crystal  space group  system  theory  remark  Seebeck coefficient at 900 K (doping 1e+18 per cm³) [μV/K]  Seebeck coefficient at 900 K (doping 1e+19 per cm³) [μV/K]  Seebeck coefficient at 900 K (doping 1e+20 per cm³) [μV/K]  Seebeck coefficient at 900 K (doping 1e+21 per cm³) [μV/K]
Bi4AgF13  I-4, No. 82  mobile electrons  r²SCAN + spin-orbit coupling  The electrons are so heavy that they may hop rather than move in bands, which the calculation assumes  -815  -617  -418  -217
ordered SnTe0.25Se0.5S0.25  P2/m, No. 10  mobile electrons  r²SCAN + spin-orbit coupling  The undoped crystal's own electrons and holes change the coefficient by 10 μV/K or more up to 10²⁰ per cm³ at 300 K, up to 10²⁰ at 600 K and up to 10²⁰ at 900 K, and the second set's often at heavier doping and lower temperature too. Those values, of which some even have their sign reversed, hang on the overlap, and on giving electrons and holes the same relaxation time. r2SCAN can close a real gap. HSE06 gives these bands no gap  7  -1  -57  -86
InBi3S6  Cmc2_1, No. 36  p-type carriers  r²SCAN + spin-orbit coupling  The undoped crystal's own electrons and holes change the coefficient by 10 μV/K or more up to 10¹⁸ per cm³ at 900 K, and the second set's often at heavier doping and lower temperature too. Those values hang on the gap, and on giving electrons and holes the same relaxation time. r2SCAN usually makes a gap too narrow. HSE06 gives these bands a gap of 1.46 eV  498  594  400  202
Cu2Mg2Ca3As4  P-3m1, No. 164  mobile electrons  HSE06 + spin-orbit coupling  -  -456  -474  -284  -130